Relaxed structures from a DFT study of these cases:
- a Se vacancy with added 2 H near the interface of amorphous Al2O3 on monolayer WSe2
- a Se vacancy near the interface of amorphous Al2O3 on monolayer WSe2

They can include metastable forms and reference structures, such as a clean host or a free molecule. Learned potentials proposed many of the starting structures, and made any amorphous part.

A periodic cell (Al64H10O100Se31W16, charge +1, net moment 1 μB), relaxed in r2SCAN+rVV10:
221
Lattice="13.1978 0 0 0 11.4296 0 0 0 19.3007" pbc="T T T"
Se 7.122 0.838 1.526
Se 10.451 0.811 1.543
Se 8.799 9.402 1.544
Se 12.105 9.381 1.536
Se 0.622 0.82 1.556
Se 3.855 0.818 1.566
Se 2.209 3.688 1.574
Se 5.499 3.68 1.586
Se 8.825 3.68 1.624
Se 0.52 6.511 1.608
Se 3.849 6.509 1.564
Se 7.179 6.515 1.591
Se 2.195 9.371 1.562
Se 5.507 9.383 1.556
Se 12.049 3.675 1.698
Se 10.448 6.56 1.656
W 7.155 2.717 3.249
W 0.537 8.443 3.243
W 3.855 8.416 3.215
W 7.163 8.447 3.226
W 2.228 11.282 3.241
W 5.506 11.303 3.23
W 12.175 11.32 3.168
W 8.74 11.357 3.18
W 10.376 2.603 3.318
W 0.6 2.725 3.261
W 3.843 2.717 3.251
W 2.2 5.574 3.256
W 5.505 5.586 3.252
W 8.808 5.573 3.303
W 12.083 5.596 3.32
W 10.449 8.512 3.26
H 11.392 1.208 4.121
H 9.602 1.14 4.252
Se 0.583 0.816 4.895
Se 3.864 0.81 4.915
Se 7.14 0.826 4.916
Se 2.214 3.682 4.944
Se 5.5 3.675 4.916
Se 0.553 6.54 4.938
Se 3.853 6.531 4.91
Se 7.146 6.558 4.928
Se 2.221 9.361 4.886
Se 5.493 9.383 4.88
Se 8.792 9.483 4.877
Se 12.091 9.493 4.901
Se 8.782 3.635 4.978
Se 12.076 3.62 4.952
Se 10.442 6.6 4.955
H 1.474 8.193 7.166
H 1.73 11.28 7.208
H 9.575 6.284 7.479
O 12.332 0.605 7.672
H 7.469 8.476 7.77
O 6.998 9.33 7.782
O 9.738 10.288 7.768
O 1.504 10.554 7.808
O 1.428 2.166 7.884
O 9.484 5.442 7.932
O 1.373 7.68 7.98
Al 10.643 0.411 8.14
O 6.898 6.137 8.132
O 4.257 7.511 8.1
O 9.118 1.157 8.196
O 6.629 0.429 8.277
O 11.7 3.266 8.342
O 7.094 3.397 8.309
O 12.058 6.034 8.318
O 12.172 8.988 8.32
O 4.309 1.934 8.386
Al 12.995 2.179 8.445
Al 8.048 10.871 8.364
O 4.419 4.736 8.515
Al 5.347 8.938 8.493
O 4.239 10.3 8.597
Al 13.024 10.586 8.599
Al 5.399 3.296 8.701
Al 12.909 7.41 8.711
Al 10.953 4.766 8.836
Al 7.968 4.969 8.814
Al 5.392 6.309 8.89
Al 5.076 0.41 8.976
Al 2.767 7.339 9.03
Al 10.599 9.429 9.04
Al 2.636 2.007 9.067
Al 8.284 2.35 9.107
Al 2.471 10.279 9.379
O 9.342 3.71 9.534
O 11.381 11.02 9.662
O 2.309 5.853 9.822
O 5.958 8.015 9.829
O 9.781 8.195 9.872
O 2.725 0.48 10.016
O 0.747 10.082 10.029
O 8.38 10.477 10.101
O 13.175 1.722 10.212
Al 3.609 4.62 10.171
O 2.918 8.669 10.216
O 2.48 3.192 10.402
O 5.301 3.374 10.523
O 0.13 7.422 10.466
O 7.746 1.73 10.632
O 10.667 5.505 10.649
O 4.922 5.913 10.642
O 5.121 0.613 10.719
O 7.613 5.019 10.657
Al 1.024 5.973 11.107
Al 8.544 8.955 11.122
Al 11.979 0.721 11.161
Al 9.251 4.435 11.241
O 0.08 4.447 11.254
Al 10.715 7.249 11.284
Al 8.57 0.275 11.447
Al 0.001 9.2 11.386
Al 6.154 1.803 11.545
Al 0.924 2.785 11.497
Al 5.771 7.661 11.509
Al 6.032 4.741 11.584
Al 3.544 0.588 11.663
O 10.256 0.923 11.651
O 11.472 8.854 11.701
O 9.101 7.45 11.98
Al 3.01 8.643 12.009
O 6.918 8.926 12.031
O 10.46 3.466 12.156
Al 11.748 4.714 12.173
O 12.656 10.824 12.249
O 3.625 10.34 12.404
O 1.895 0.996 12.541
O 2.058 6.206 12.46
O 9.093 10.086 12.486
O 7.075 0.429 12.557
O 12.583 1.841 12.636
O 6.622 3.281 12.641
O 6.465 6.348 12.639
O 4.407 7.783 12.647
O 1.327 8.854 12.554
O 11.696 6.468 12.655
O 4.337 1.875 12.791
O 4.54 4.761 13.027
O 1.824 3.453 13.054
O 8.77 5.096 13.123
Al 10.85 9.996 13.073
Al 10.608 1.918 13.225
Al 8.127 6.736 13.168
Al 0.344 0.498 13.477
Al 7.392 9.646 13.616
Al 2.668 5.112 13.701
O 8.756 2.195 13.785
O 12.248 4.282 13.827
Al 5.035 6.462 13.815
Al 2.769 1.954 13.887
Al 5.223 3.206 13.916
Al 7.966 3.758 13.879
O 10.835 0.079 14.051
Al 7.529 0.995 14.143
Al 3.98 10.371 14.133
Al 11.844 7.065 14.289
Al 1.21 8.972 14.293
Al 0.518 3.555 14.364
O 7.925 8.027 14.361
O 11.009 8.687 14.375
O 5.611 9.954 14.628
O 0.524 10.55 14.715
O 3.597 6.193 14.837
O 7.96 10.871 14.798
O 3.362 0.455 14.864
O 6.166 1.807 14.932
O 0.97 1.865 14.851
O 6.586 4.31 14.861
O 2.909 9.099 14.851
O 11.02 2.32 14.982
O 3.691 3.196 14.953
O 1.442 4.915 15.026
O 0.249 7.643 14.952
Al 11.249 4.063 15.325
O 11.145 5.95 15.484
O 5.883 6.95 15.465
Al 10.675 0.651 15.737
O 9.463 4.182 15.947
Al 7.603 7.638 16.103
Al 10.603 8.945 16.12
O 12.842 3.619 16.248
O 9.004 1.206 16.431
Al 4.43 6.435 16.352
Al 5.802 10.15 16.408
O 9.451 7.707 16.538
O 9.966 10.477 16.543
Al 0.231 10.578 16.542
Al 8.275 10.915 16.549
Al 3.25 0.527 16.637
O 12.278 0.527 16.557
Al 0.311 1.859 16.645
Al 6.662 4.707 16.563
Al 6.118 1.771 16.706
Al 3.66 3.492 16.712
Al 0.931 4.832 16.702
Al 9.703 5.936 16.683
Al 3.066 8.965 16.667
Al 0.224 7.813 16.773
O 7.218 9.22 16.836
O 7.812 5.98 16.9
O 12.19 9.077 16.892
Al 9.009 2.828 17.03
O 4.888 4.799 16.999
O 1.381 9.178 17.02
O 4.104 10.393 16.973
O 6.632 0.157 17.092
O 1.545 0.515 17.082
O 4.366 1.879 17.166
O 7.192 3.11 17.268
O 2.075 3.665 17.364
O 3.777 7.607 17.375
O 0.409 6.275 17.481
O 10.557 5.492 18.166
H 11.474 5.797 18.188
O 10.267 2.881 18.255
O 12.84 2.207 18.403
H 11.84 2.404 18.353
H 10.462 3.846 18.399
H 0.051 2.955 18.857

A periodic cell (Al64H10O100Se31W16, charge +2), relaxed in r2SCAN+rVV10:
221
Lattice="13.1978 0 0 0 11.4296 0 0 0 19.3007" pbc="T T T"
Se 10.36 0.878 1.456
Se 8.708 9.468 1.547
Se 0.499 0.82 1.593
Se 3.77 0.861 1.598
Se 7.074 0.864 1.557
Se 2.099 3.714 1.603
Se 5.416 3.715 1.605
Se 8.724 3.751 1.579
Se 11.977 3.791 1.622
Se 0.447 6.591 1.61
Se 3.76 6.556 1.577
Se 7.076 6.576 1.589
Se 10.355 6.619 1.627
Se 2.113 9.431 1.591
Se 5.417 9.44 1.577
Se 12.024 9.462 1.554
W 10.32 2.734 3.218
W 3.771 8.462 3.24
W 7.078 8.499 3.24
W 10.365 8.558 3.249
W 11.961 11.345 3.207
W 8.765 11.386 3.184
H 11.942 1.786 3.316
W 0.445 2.762 3.271
W 3.756 2.759 3.274
W 7.108 2.755 3.251
W 2.105 5.624 3.265
W 5.421 5.63 3.26
W 8.719 5.631 3.286
W 11.996 5.665 3.303
W 0.447 8.506 3.268
W 2.139 11.327 3.278
W 5.437 11.348 3.258
H 10.272 0.846 4.152
Se 0.445 0.835 4.922
Se 3.789 0.863 4.946
Se 7.142 0.863 4.907
Se 2.094 3.714 4.946
Se 5.436 3.712 4.922
Se 8.735 3.68 4.942
Se 0.46 6.591 4.944
Se 3.767 6.565 4.925
Se 7.066 6.599 4.932
Se 10.349 6.65 4.942
Se 2.138 9.407 4.914
Se 5.416 9.43 4.906
Se 8.724 9.514 4.883
Se 11.976 9.511 4.93
Se 11.959 3.718 4.954
H 1.485 8.297 7.235
H 1.72 11.36 7.305
H 9.597 6.302 7.531
O 12.338 0.586 7.676
H 7.479 8.422 7.806
O 7.017 9.282 7.777
O 9.755 10.258 7.763
O 1.514 10.557 7.811
O 1.452 2.096 7.87
O 9.507 5.429 7.923
O 1.397 7.675 7.971
O 6.921 6.115 8.121
O 4.281 7.487 8.095
O 6.637 0.378 8.245
Al 10.654 0.38 8.15
O 9.132 1.134 8.186
O 11.748 3.273 8.306
O 7.122 3.373 8.3
O 12.073 6.033 8.29
O 12.196 8.976 8.311
O 4.334 1.909 8.378
Al 13.015 2.157 8.444
Al 8.062 10.834 8.366
O 4.445 4.71 8.505
Al 5.364 8.915 8.502
O 4.25 10.273 8.595
Al 13.037 10.574 8.62
Al 5.426 3.271 8.704
Al 12.932 7.397 8.713
Al 10.983 4.757 8.83
Al 7.992 4.949 8.811
Al 5.417 6.285 8.891
Al 5.094 0.381 8.97
Al 2.789 7.32 9.027
Al 10.62 9.401 9.04
Al 2.662 1.98 9.065
Al 8.318 2.334 9.106
Al 2.488 10.255 9.391
O 9.379 3.691 9.525
O 11.397 10.994 9.665
O 2.321 5.83 9.803
O 5.98 7.987 9.831
O 9.804 8.166 9.868
O 2.746 0.458 10.017
O 0.765 10.056 10.037
O 8.404 10.452 10.098
O 13.19 1.701 10.205
Al 3.625 4.601 10.159
O 2.938 8.642 10.219
O 2.495 3.173 10.386
O 5.325 3.347 10.519
O 0.142 7.397 10.467
O 7.765 1.703 10.619
O 7.638 4.992 10.649
O 10.698 5.487 10.641
O 4.937 5.884 10.636
O 5.145 0.585 10.712
Al 1.047 5.952 11.103
Al 8.571 8.933 11.127
Al 11.998 0.704 11.169
Al 9.28 4.42 11.236
O 0.106 4.426 11.254
Al 10.742 7.228 11.287
Al 8.592 0.254 11.446
Al 0.02 9.179 11.396
Al 6.174 1.78 11.538
Al 0.947 2.762 11.499
Al 5.798 7.648 11.515
Al 6.051 4.72 11.579
Al 3.569 0.56 11.663
O 10.276 0.907 11.652
O 11.49 8.836 11.701
O 9.127 7.429 11.981
Al 3.028 8.604 12.015
O 6.945 8.909 12.033
O 10.486 3.447 12.154
Al 11.775 4.694 12.176
O 12.676 10.805 12.253
O 2.095 6.194 12.446
O 3.643 10.312 12.401
O 1.917 0.979 12.537
O 9.117 10.069 12.488
O 7.099 0.414 12.552
O 12.61 1.824 12.632
O 6.645 3.259 12.634
O 6.492 6.327 12.633
O 1.346 8.829 12.559
O 11.719 6.448 12.658
O 4.436 7.762 12.652
O 4.363 1.852 12.786
O 1.852 3.437 13.049
O 4.568 4.74 13.028
O 8.797 5.075 13.118
Al 10.873 9.979 13.077
Al 10.629 1.901 13.23
Al 8.153 6.716 13.17
Al 0.368 0.48 13.477
Al 7.418 9.626 13.621
Al 2.699 5.099 13.694
O 8.78 2.178 13.793
O 12.275 4.263 13.829
Al 5.067 6.439 13.817
Al 2.796 1.934 13.882
Al 5.246 3.185 13.914
Al 7.982 3.737 13.86
O 10.86 0.064 14.054
Al 7.549 0.977 14.138
Al 4.005 10.348 14.13
Al 11.872 7.048 14.291
Al 1.234 8.956 14.297
Al 0.549 3.541 14.359
O 7.953 8.007 14.364
O 11.038 8.67 14.379
O 5.638 9.935 14.628
O 0.547 10.534 14.72
O 0.992 1.848 14.848
O 3.627 6.175 14.837
O 7.985 10.858 14.8
O 3.386 0.434 14.86
O 6.189 1.79 14.931
O 6.617 4.292 14.856
O 2.934 9.08 14.854
O 11.05 2.303 14.987
O 3.715 3.175 14.953
O 1.47 4.902 15.021
O 0.277 7.626 14.958
Al 11.28 4.047 15.329
O 11.181 5.936 15.494
O 5.916 6.924 15.47
Al 10.701 0.634 15.742
O 9.512 4.17 15.976
Al 7.633 7.62 16.108
Al 10.631 8.928 16.122
O 12.877 3.604 16.254
Al 4.457 6.418 16.353
Al 5.83 10.136 16.407
O 9.04 1.191 16.453
O 9.481 7.692 16.548
O 9.992 10.458 16.546
Al 0.258 10.56 16.545
Al 3.277 0.511 16.631
O 12.301 0.509 16.572
Al 0.332 1.838 16.632
Al 6.692 4.695 16.557
Al 8.303 10.901 16.55
Al 6.144 1.757 16.704
Al 3.69 3.479 16.711
Al 0.965 4.825 16.697
Al 9.739 5.922 16.694
Al 3.094 8.948 16.667
Al 0.25 7.796 16.776
O 7.244 9.204 16.84
O 7.845 5.962 16.912
O 12.216 9.06 16.904
Al 9.035 2.816 17.041
O 4.92 4.783 17
O 1.409 9.162 17.029
O 4.13 10.377 16.975
O 6.66 0.143 17.096
O 1.572 0.505 17.084
O 4.391 1.863 17.169
O 7.218 3.096 17.27
O 2.114 3.676 17.381
O 3.805 7.59 17.379
O 0.431 6.258 17.492
O 10.608 5.502 18.188
H 11.536 5.778 18.157
O 10.272 2.89 18.295
O 12.883 2.217 18.41
H 11.888 2.42 18.357
H 10.477 3.859 18.404
H 0.113 2.997 18.789

A periodic cell (Al64H10O100Se31W16, charge +2), relaxed in r2SCAN+rVV10:
221
Lattice="13.1978 0 0 0 11.4296 0 0 0 19.3007" pbc="T T T"
Se 10.483 0.891 1.458
Se 0.586 0.83 1.574
Se 3.856 0.865 1.597
Se 2.203 3.715 1.593
Se 5.519 3.714 1.613
Se 8.828 3.743 1.587
Se 12.082 3.773 1.612
Se 0.543 6.583 1.605
Se 3.86 6.559 1.571
Se 7.179 6.559 1.593
Se 10.46 6.607 1.637
Se 2.206 9.428 1.586
Se 5.522 9.445 1.592
Se 8.821 9.481 1.638
Se 12.121 9.458 1.553
Se 7.198 0.862 1.651
W 0.529 2.748 3.246
W 10.457 2.731 3.205
W 3.864 8.462 3.237
W 12.078 11.367 3.186
W 8.987 0.016 3.291
W 3.849 2.763 3.272
W 7.2 2.774 3.282
W 2.206 5.624 3.256
W 5.513 5.633 3.264
W 8.82 5.616 3.295
W 12.103 5.637 3.299
W 0.54 8.499 3.263
W 7.161 8.458 3.256
W 10.481 8.53 3.274
W 2.213 11.33 3.267
W 5.495 11.352 3.276
H 10.496 0.891 4.124
Se 0.501 0.859 4.89
Se 7.136 0.898 4.935
Se 2.18 3.714 4.929
Se 5.511 3.729 4.935
Se 12.073 3.662 4.924
Se 0.56 6.578 4.936
Se 3.853 6.567 4.923
Se 7.157 6.566 4.949
Se 2.225 9.41 4.908
Se 5.496 9.422 4.917
Se 8.807 9.394 4.906
Se 12.091 9.525 4.925
H 9.153 0.107 4.997
Se 3.839 0.87 4.952
Se 8.864 3.67 4.95
Se 10.471 6.611 4.956
H 1.465 8.304 7.222
H 1.697 11.365 7.282
H 9.579 6.326 7.537
O 12.319 0.601 7.662
H 7.462 8.434 7.826
O 7.003 9.293 7.78
O 9.735 10.281 7.755
O 1.493 10.567 7.796
O 1.431 2.116 7.861
O 9.487 5.451 7.921
O 1.375 7.693 7.966
Al 10.636 0.403 8.146
O 6.899 6.132 8.114
O 4.26 7.502 8.088
O 6.615 0.39 8.234
O 9.11 1.153 8.173
O 11.721 3.282 8.299
O 7.101 3.389 8.293
O 12.056 6.044 8.285
O 12.171 8.989 8.306
O 4.314 1.925 8.369
Al 12.996 2.173 8.433
Al 8.041 10.851 8.363
O 4.425 4.726 8.499
Al 5.343 8.93 8.497
O 4.23 10.288 8.582
Al 13.016 10.587 8.605
Al 5.405 3.287 8.698
Al 12.911 7.412 8.706
Al 10.962 4.771 8.823
Al 7.971 4.966 8.805
Al 5.395 6.3 8.885
Al 5.073 0.397 8.961
Al 2.768 7.336 9.02
Al 10.598 9.42 9.034
Al 2.641 1.997 9.055
Al 8.297 2.351 9.099
Al 2.466 10.271 9.377
O 9.357 3.707 9.518
O 11.377 11.013 9.656
O 2.301 5.846 9.797
O 5.959 8.001 9.825
O 9.78 8.183 9.858
O 2.727 0.473 10.005
O 0.744 10.072 10.024
O 8.385 10.469 10.092
O 13.17 1.717 10.195
Al 3.604 4.616 10.153
O 2.919 8.66 10.209
O 2.476 3.188 10.379
O 5.304 3.362 10.512
O 0.124 7.412 10.459
O 7.745 1.717 10.61
O 7.616 5.008 10.642
O 10.677 5.502 10.633
O 4.917 5.899 10.631
O 5.125 0.599 10.703
Al 1.027 5.966 11.096
Al 8.55 8.947 11.12
Al 11.98 0.719 11.16
O 0.084 4.44 11.245
Al 9.259 4.435 11.23
Al 10.722 7.242 11.278
Al 8.573 0.269 11.441
Al 0.001 9.193 11.384
Al 6.154 1.794 11.532
Al 0.926 2.777 11.489
Al 5.777 7.66 11.509
O 10.257 0.922 11.642
Al 6.03 4.734 11.574
Al 3.549 0.575 11.653
O 11.47 8.85 11.69
O 9.107 7.442 11.973
Al 3.011 8.625 12.004
O 6.924 8.922 12.025
O 10.466 3.461 12.146
Al 11.755 4.707 12.168
O 12.658 10.819 12.242
O 2.072 6.201 12.441
O 3.627 10.327 12.392
O 7.079 0.428 12.545
O 1.9 0.99 12.528
O 1.328 8.843 12.547
O 9.097 10.083 12.48
O 12.592 1.837 12.623
O 6.626 3.273 12.627
O 6.471 6.341 12.628
O 11.699 6.461 12.65
O 4.413 7.775 12.644
O 4.345 1.865 12.777
O 1.832 3.448 13.041
O 4.548 4.753 13.02
O 8.777 5.089 13.11
Al 10.854 9.991 13.068
Al 10.609 1.914 13.221
Al 8.133 6.729 13.162
Al 0.35 0.491 13.467
Al 7.396 9.638 13.615
Al 2.677 5.109 13.689
O 8.761 2.19 13.783
O 12.255 4.276 13.822
Al 5.044 6.453 13.81
Al 2.777 1.946 13.873
Al 5.228 3.198 13.907
Al 7.964 3.75 13.855
O 10.839 0.076 14.043
Al 7.53 0.99 14.131
Al 3.986 10.361 14.121
Al 11.852 7.058 14.284
Al 1.216 8.965 14.287
Al 0.528 3.55 14.351
O 7.933 8.02 14.356
O 11.018 8.681 14.369
O 5.618 9.946 14.62
O 0.529 10.543 14.708
O 0.973 1.857 14.838
O 3.605 6.187 14.831
O 2.915 9.091 14.844
O 7.964 10.87 14.792
O 3.368 0.446 14.85
O 6.169 1.802 14.923
O 3.696 3.187 14.944
O 6.597 4.303 14.85
O 0.258 7.635 14.948
O 11.029 2.314 14.978
O 1.45 4.91 15.015
Al 11.26 4.058 15.321
O 11.16 5.946 15.487
O 5.894 6.938 15.461
Al 10.681 0.644 15.731
O 9.488 4.181 15.964
Al 7.612 7.631 16.099
Al 10.61 8.938 16.113
O 12.855 3.611 16.246
Al 4.438 6.428 16.346
O 9.019 1.201 16.44
Al 5.81 10.147 16.399
O 9.459 7.702 16.538
O 9.972 10.469 16.536
Al 0.238 10.567 16.534
Al 8.283 10.912 16.542
Al 3.257 0.522 16.621
O 12.281 0.515 16.556
Al 0.313 1.844 16.621
Al 6.673 4.704 16.551
Al 6.125 1.768 16.696
Al 3.669 3.489 16.702
Al 0.943 4.832 16.691
Al 9.716 5.932 16.685
Al 3.074 8.958 16.658
Al 0.23 7.804 16.767
O 7.224 9.215 16.833
O 7.823 5.974 16.904
O 12.196 9.068 16.892
Al 9.019 2.825 17.031
O 4.9 4.793 16.993
O 1.389 9.17 17.019
O 4.111 10.388 16.966
O 6.64 0.154 17.09
O 1.552 0.511 17.072
O 4.372 1.874 17.161
O 7.2 3.105 17.263
O 2.093 3.681 17.371
O 3.787 7.602 17.372
O 0.411 6.267 17.483
O 10.576 5.508 18.182
H 11.503 5.788 18.16
H 11.87 2.42 18.342
O 10.266 2.893 18.276
O 12.864 2.208 18.396
H 10.466 3.861 18.393
H 0.098 2.981 18.785

A periodic cell (Al64H10O100Se31W16, charge +2), relaxed in r2SCAN+rVV10:
221
Lattice="13.1978 0 0 0 11.4296 0 0 0 19.3007" pbc="T T T"
Se 1.07 1.017 1.595
Se 4.359 1.022 1.596
Se 6.045 3.846 1.629
Se 2.722 3.885 1.588
Se 12.591 3.935 1.65
Se 4.365 6.713 1.574
Se 7.687 6.707 1.611
Se 1.032 6.753 1.626
Se 2.68 9.596 1.579
Se 6.008 9.594 1.577
Se 12.572 9.636 1.632
Se 7.727 0.995 1.732
Se 10.887 0.996 1.694
Se 9.32 3.862 1.709
Se 10.948 6.768 1.665
Se 9.303 9.661 1.724
W 4.34 8.63 3.225
W 2.704 0.069 3.263
W 5.973 0.054 3.28
W 12.621 0.174 3.26
W 1.075 2.94 3.265
W 4.355 2.926 3.273
W 11.06 2.887 3.298
W 2.716 5.783 3.257
W 6.011 5.769 3.267
W 9.321 5.788 3.327
W 12.595 5.805 3.327
W 7.614 8.602 3.275
W 1.042 8.675 3.271
W 10.954 8.65 3.338
W 7.653 2.914 3.361
W 9.337 0.079 3.531
H 11.707 1.449 4.234
Se 4.326 1.021 4.937
Se 1.059 1.053 4.94
Se 2.711 3.889 4.939
Se 4.357 6.737 4.906
Se 1.077 6.761 4.924
Se 2.713 9.586 4.917
Se 5.948 9.572 4.905
Se 12.591 9.693 4.939
Se 7.54 1.006 5.01
Se 9.371 3.823 4.971
Se 5.972 3.892 4.968
Se 12.65 3.862 4.987
Se 7.631 6.708 4.96
Se 10.96 6.746 5.009
Se 9.229 9.467 4.976
O 10.288 0.592 5.334
Al 10.373 0.518 7.041
H 1.223 7.55 7.02
H 1.517 11.251 7.098
H 9.327 4.606 7.21
O 12.052 0.634 7.706
H 7.144 8.175 7.777
O 6.76 9.08 7.814
O 9.463 10.533 7.829
O 1.307 10.685 7.853
O 9.431 1.787 7.985
O 1.19 2.286 7.985
O 1.147 7.738 7.982
O 4.016 7.417 8.091
O 9.302 4.857 8.158
O 6.681 6.076 8.195
O 11.937 6.108 8.182
O 11.932 9.09 8.233
O 6.717 0.408 8.277
O 4.187 1.873 8.349
H 10.187 2.472 8.3
O 6.922 3.284 8.274
Al 7.79 10.423 8.409
Al 12.758 2.132 8.534
O 4.187 4.68 8.542
Al 5.054 8.824 8.501
O 4.157 10.308 8.529
O 11.404 3.245 8.583
Al 12.81 10.649 8.643
Al 7.807 1.821 8.714
Al 5.193 3.276 8.697
Al 12.671 7.54 8.669
Al 7.667 4.859 8.832
Al 10.984 4.906 8.89
Al 5.142 6.242 8.916
Al 4.978 0.386 8.951
Al 2.516 7.344 9.014
Al 2.471 1.993 9.06
Al 10.459 9.673 9.077
Al 2.295 10.295 9.342
O 2.105 5.869 9.836
O 5.697 7.947 9.842
O 9.802 8.312 9.923
O 11.408 10.915 9.879
O 2.652 0.465 10.011
O 0.63 9.998 10.002
O 8.196 10.357 10.12
Al 3.37 4.639 10.203
O 2.807 8.681 10.166
O 13.058 1.672 10.264
O 7.765 1.658 10.442
O 2.39 3.15 10.441
O 5.306 3.266 10.478
O 13 7.358 10.453
O 7.668 4.766 10.616
O 10.473 5.465 10.559
O 5.095 0.584 10.678
O 4.789 5.777 10.655
Al 0.815 5.958 11.118
Al 11.853 0.666 11.195
O 13.15 4.376 11.239
Al 8.513 8.885 11.178
Al 10.725 7.247 11.264
Al 8.525 0.233 11.414
Al 13.056 9.272 11.428
Al 6.186 1.802 11.452
Al 5.653 7.624 11.523
Al 0.832 2.682 11.558
Al 5.894 4.61 11.627
Al 9.149 4.667 11.58
Al 3.48 0.588 11.651
O 10.146 0.929 11.702
O 9.013 7.294 11.912
O 11.415 8.783 11.917
Al 2.907 8.669 11.971
O 6.852 8.834 12.048
O 10.323 3.498 12.193
Al 11.72 4.585 12.265
O 12.59 10.829 12.302
O 3.535 10.333 12.385
O 7.048 0.452 12.48
O 1.761 0.999 12.521
O 1.883 6.097 12.456
O 1.223 8.798 12.525
O 9.027 10.036 12.475
O 6.53 3.201 12.629
O 6.367 6.286 12.575
O 4.269 7.733 12.609
O 12.447 1.833 12.689
O 11.539 6.336 12.66
O 4.2 1.825 12.793
O 4.456 4.695 13.016
O 1.694 3.413 13.098
Al 7.977 6.78 13.178
Al 10.724 9.926 13.182
Al 10.493 1.862 13.275
O 8.635 5.144 13.269
Al 0.234 0.477 13.532
Al 2.517 5.046 13.722
Al 7.212 9.612 13.654
O 8.669 2.196 13.813
Al 4.902 6.386 13.778
Al 2.676 1.911 13.891
Al 5.164 3.125 13.909
O 12.172 4.226 13.91
O 10.716 0.031 14.097
Al 7.433 0.996 14.101
Al 3.844 10.333 14.132
Al 8.074 3.794 14.249
Al 11.676 6.989 14.304
Al 1.076 8.898 14.281
Al 0.43 3.479 14.447
O 7.8 8.022 14.378
O 10.822 8.591 14.451
O 5.488 9.906 14.599
O 0.402 10.479 14.726
O 3.463 6.153 14.792
O 2.784 9.042 14.821
O 7.831 10.856 14.762
O 3.229 0.403 14.865
O 6.05 1.732 14.924
O 0.866 1.792 14.892
O 3.599 3.149 14.944
O 6.475 4.235 14.898
O 0.091 7.571 14.938
O 10.899 2.273 15.027
O 1.351 4.841 15.104
Al 11.156 3.989 15.394
O 5.753 6.885 15.413
O 10.947 5.851 15.492
Al 10.557 0.597 15.789
O 9.192 4.076 15.836
Al 7.448 7.581 16.114
Al 10.458 8.88 16.195
O 12.718 3.545 16.308
Al 4.291 6.377 16.311
O 8.857 1.146 16.42
Al 5.662 10.095 16.404
Al 8.132 10.867 16.531
Al 3.117 0.459 16.644
O 12.169 0.467 16.573
Al 6.482 4.635 16.608
O 9.285 7.65 16.576
Al 2.935 8.9 16.647
O 9.822 10.424 16.561
Al 0.109 10.508 16.559
Al 5.972 1.696 16.699
Al 0.229 1.792 16.73
Al 3.513 3.411 16.708
Al 9.516 5.893 16.694
Al 0.807 4.745 16.776
Al 0.091 7.739 16.781
O 7.076 9.168 16.806
O 7.645 5.913 16.894
O 12.059 9.003 16.92
O 3.971 10.326 16.944
O 4.714 4.748 16.992
O 1.253 9.094 16.994
O 6.495 0.092 17.082
O 1.427 0.416 17.106
Al 8.828 2.744 17.057
O 4.231 1.808 17.155
O 7.029 3.038 17.29
O 3.665 7.55 17.339
O 1.913 3.491 17.363
O 0.27 6.205 17.495
O 10.344 5.384 18.15
O 10.157 2.812 18.17
H 11.238 5.735 18.252
H 11.715 2.26 18.383
H 10.331 3.766 18.385
O 12.707 2.07 18.461
H 13.076 2.789 18.997
